1. NbAlO4 [I-4m2]: r²SCAN directionally averaged hole effective mass (harmonic mean) 2.848 m_0
2. LuKS2 [R-3m], +3% biaxial strain in the (10-10) plane: r2SCAN+rVV10 elastic strain energy 13.90 meV per atom, average in-plane stress (tensile positive) 2.950 GPa